Simulation summary

compound	space group	method	volume [Å³ per atom]
V$_3$SnO$_8$	Immm	CHGNet 0.3.0 (machine-learned potential)	10.9